GaPt$_{5}$As in P4/mmm, tin atom occupying an arsenic lattice site, 1 in 4 / DFT-r2SCAN / substitution energy E$_{sub}$ 0.05 eV
Zn$_{6}$CdMgO$_{8}$ in Pm, phosphorus atom occupying an oxygen lattice site (site 5 of 8), 1 in 16 / DFT-HSE06 / substitution energy E$_{sub}$ 5.15 eV